Within r²SCAN+rVV10, h-BN-like Al0.67Sc0.33N with 12.5% Si and 4.17% compensating vacancies on the cation sublattice, constrained to be planar (fully relaxed, single Al24Sc16Si6N48 SQS) (remark: not checked against measurements) is found to have an energy relative to the wurtzite-type (B4) structure of 125.3 meV per formula unit.